- Ga2RhRu (No. 225), (110) facet, 4.2 Å film: GGA-PBEsol work function Φ 4.8 eV
- In3GaSe4 (P3m1), Ge substituting for In (site 2 of 3), 8.33% Ge: LDA (remark: doubtful: the moment doesn't fit the electron count, so bands are partly filled on this k-mesh) total spin magnetic moment of the cell 0.535 μB, maximum atom-resolved spin moment 0.105 μB